AgCa2Sb in Fm-3m / PBEsol / lowest optical phonon frequency at Γ (imaginary shown as negative): 64.67 cm^-1
InNY2Zr in P4/mmm / PBEsol / lowest optical phonon frequency at Γ (imaginary shown as negative): 107.7 cm^-1 / phonon resistivity ρ_ph perpendicular to c at T = 300 K: 38.63 micro-ohm cm / 300 K lattice-scattering resistivity along c: 47.29 micro-ohm cm / e-ph coupling constant: 0.450 / electronic MFP λ_e (T = 300 K): 4.346 nm
body-centered cubic F6S, under 8 GPa / r²SCAN+D3(BJ) / lowest optical phonon frequency at Γ (imaginary shown as negative): -102.8 cm^-1
CrPt3 in Pm-3m, at the lattice parameters of CrAu3 / r2SCAN / lowest optical phonon frequency at Γ (imaginary shown as negative): 79.18 cm^-1